DFT (r2SCAN) predicts that an O atom (bonded to 1 In, 1 Ga and 1 Zn; 2.51 Å from the defect) at an O vacancy holding one H (charge -1; as H on metal; the missing O was bonded to 2 In, 1 Ga and 1 Zn; nearest metals Zn at 1.6 Å, Ga at 2.2 Å, In at 2.4 Å, Ga at 3.1 Å and In at 3.3 Å) in am-InGaZnO4 (remark: not checked against measurements; a learned potential made the glass; metals trap two of the electrons, and in HSE06 such forms are almost never as stable as charge +1; without the cell's charged background, about 0.2 eV higher per unit of positive charge; with the core hole its sign may differ) has an O 1s binding energy shift without final-state effects, relative to the O average in the defect-free film of -0.17 eV and an initial-state O 1s core-level binding energy shift relative to the same atom in the defect-free structure of 0.08 eV.
DFT (r2SCAN) predicts that an O atom (bonded to 2 In and 1 Ga; 3.38 Å from the defect) at interstitial H (charge +1; as a hydroxyl; nearest metals Ga at 2.5 Å, Ga at 2.6 Å, In at 2.9 Å, In at 3.3 Å and Zn at 3.5 Å) in amorphous In-Ga-Zn-O (In:Ga:Zn = 1:3:2) (remark: not checked against measurements; a learned potential made the glass; without the cell's charged background, about 0.2 eV higher per unit of positive charge; with the core hole its sign may differ) has an O 1s binding energy shift without final-state effects, relative to the O average in the defect-free film of -0.04 eV and an initial-state O 1s core-level binding energy shift relative to the same atom in the defect-free structure of -0.02 eV.
DFT (r2SCAN) predicts that an O atom (bonded to 3 In; 3.72 Å from the defect) at an O vacancy (charge +2; the missing O was bonded to 2 In and 1 Ga; nearest metals In at 2.3 Å, Ga at 2.4 Å, In at 2.4 Å, In at 2.7 Å and Ga at 3.5 Å) in amorphous In-Ga-Zn oxide (In:Ga:Zn = 2:1:1) (remark: not checked against measurements; a learned potential made the glass; includes a lasting rearrangement of the glass; without the cell's charged background, about 0.2 eV higher per unit of positive charge; with the core hole its sign may differ) has an O 1s binding energy shift without final-state effects, relative to the O average in the defect-free film of -0.28 eV and an initial-state O 1s core-level binding energy shift relative to the same atom in the defect-free structure of 0.31 eV.
DFT (r2SCAN) predicts that an O atom (neighbours Ga at 1.93 Å (which has 3 O), In at 2.07 Å (4 O), In at 2.09 Å (5 O), Zn at 2.21 Å (5 O); 2.95 Å from the defect) at an O vacancy holding one H (charge +1; as H on metal; the missing O was bonded to 1 In, 1 Ga and 1 Zn; nearest metals Ga at 1.9 Å, Zn at 2.3 Å, In at 2.6 Å, Zn at 3.0 Å and In at 3.5 Å) in amorphous In-Ga-Zn-O (In:Ga:Zn = 4:2:3) (remark: not checked against measurements; a learned potential made the glass; without the cell's charged background, about 0.2 eV higher per unit of positive charge; with the core hole its sign may differ) has an O 1s binding energy shift without final-state effects, relative to the O average in the defect-free film of 0.47 eV and an initial-state O 1s core-level binding energy shift relative to the same atom in the defect-free structure of 0.27 eV.